crystal	symmetry	case	functional	remark	result
hexagonal Sc₅Sb₃S	P6₃/mcm	indium-for-scandium substitution (In(Sc)) (8-fold site), 3.33% In doping	HSE03	-	density of states within about 0.4 eV of the Fermi level 0.568 states/eV per atom
tetragonal Ba₅Ge₂Bi	I4/mcm	neutral vacancy on the barium sublattice (V(Ba)) (14-fold site), 32-atom simulation cell	r²SCAN	-	density of states within about 0.4 eV of the Fermi level 0.444 states/eV per atom
MnFe2Si	Fm-3m	-	HSE06	doubtful: the run may have ended in a false, metastable or unconverged electronic or spin state	density of states within about 0.4 eV of the Fermi level 0.616 states/eV per atom; spin polarisation near the Fermi level -50.44 %; largest spin moment on one atom 2.886 μB
tetragonal HfNi₂Si₂	I4/mmm	bismuth-for-nickel substitution (Bi(Ni)), 1 out of 10	LDA	-	density of states within about 0.4 eV of the Fermi level 0.418 states/eV per atom